{"compound": "GaAl₇N₈", "space_group": "Cm", "system": "N-site Se, an ordered alloy, on the 4b site with 3 Al + 1 Ga neighbours at a mean 1.90 Å", "method": "r2SCAN", "closest selenium–aluminum distance, charge state +1 [angstrom]": 2.26, "off-center displacement of Se (charge state +1) [angstrom]": 0.07}
{"compound": "alpha-beryllia", "system": "H interstitial neighboring Be-site B, in its lowest form at each charge", "method": "HSE06", "remark": "not checked against measurements", "ΔEf (q = 0) at a hydrostatic volume change ΔV/V0 = -1.5% [meV]": 90, "ΔEf (q = 0) at a hydrostatic volume change ΔV/V0 = +1.5% [meV]": -89, "formation enthalpy change of the defect in charge state 0 with -2% equibiaxial strain in the (001) plane [meV]": 201, "formation enthalpy change of the defect in charge state 0 with +2% equibiaxial strain in the (001) plane [meV]": -231, "formation enthalpy change of the defect in charge state 0 with uniaxial loading along [100] to -1% strain, preferred orientation [meV]": -6, "formation enthalpy change of the defect in charge state 0 with uniaxial loading along [100] to +1% strain, preferred orientation [meV]": -65}
{"compound": "zinc-blende gallium(III) arsenide", "system": "vacant As site neighboring As-site O, net spin 0 μB at charge +2 and 1 μB at charge +1, in a metastable form at charge +2", "method": "HSE06 + one-dimensional multiphonon theory", "remark": "one charge is never the lowest (negative U); one vibration describes it poorly; such values missed their lab check badly, and real capture can be far faster", "σp(T = 300 K) for direct multiphonon capture of a hole at a defect of charge +1 [cm²]": 1.6e-15, "σp(T = 150 K) for direct multiphonon capture of a hole at a defect of charge +1 [cm²]": 1.1e-15, "σp(T = 450 K) for direct multiphonon capture of a hole at a defect of charge +1 [cm²]": 1.7e-15, "direct multiphonon hole capture coefficient at 300 K for the defect in charge state +1 [cm³/s]": 2.4e-08, "Ea of the hole-capture cross-section σp(T) around 300 K (initial charge state q = +1) [eV]": 0.01}
{"compound": "Sn(NMe2)4/bare Ni(111)", "system": "coverage 1.20 per nm², intact", "method": "r²SCAN+rVV10", "remark": "this method missed its lab check", "adsorbate binding energy Eb (more negative = stronger binding) [eV]": -3.54}
{"compound": "α-quartz silicon dioxide", "space_group": "P3₂21", "system": "Li interstitial neighboring Si-site Ga, charge -1, spin 1/2, about C1 symmetry, nucleus: O with 1 Si at 1.58 Å, 1 Li at 1.80 Å and 1 Ga at 2.11 Å, 2.11 Å from the atom with the most spin", "method": "r²SCAN on HSE06 geometries", "remark": "this charge is never the stable one", "nuclear quadrupole coupling constant of ¹⁷O [MHz]": -2.43, "∫(ρ↑ − ρ↓) dV over the atom's Voronoi cell [electrons]": 0.139}
{"compound": "surface reaction SiH₂OCH₃* → CH₃O* + SiH₂* on the Si termination of HfSi(210) indexed with b < c < a", "method": "harmonic transition-state theory on RPBE//rev-vdW-DF2", "log10(kf/s⁻¹) at 200 °C": 9.2, "log10(kf/s⁻¹) at 300 °C": 10.0, "log10(kf/s⁻¹) at 400 °C": 10.6, "log10 kb (s⁻¹ per site, unit coverages) at 300 °C": 5.8}
{"compound": "α-Al2O3", "space_group": "R-3c", "system": "F on O's site next to Y on Al's site, charge +1, atom: Y with 8 O at 2.03 to 3.06 Å and 1 F at 2.39 Å, part of the defect", "method": "PBEsol ΔSCF on r²SCAN geometries", "remark": "such values missed their lab check, which had only other elements", "Y 3d core-level binding energy shift relative to substitutional Y on the Al site in charge state 0 [eV]": 0.69}
{"compound": "amorphous MgSiO3", "system": "reaction Si-O + HBr → Si-Br + H-O of one molecule with one Si-O bond, at one 1.64 Å bond picked for a low transition state, with the attacked Si bonded to 4 O, and the leaving O to 2 Si and 1 Mg at angles of 124° and 130° to the bond", "method": "rev-vdW-DF2 on r²SCAN+rVV10 geometries", "remark": "not checked against measurements; a learned potential made the glass; other bonds change too; the search is unsure in glasses with a metal", "energy of the pre-reaction complex relative to the gas-phase molecule and the bare glass [eV]": 1.22}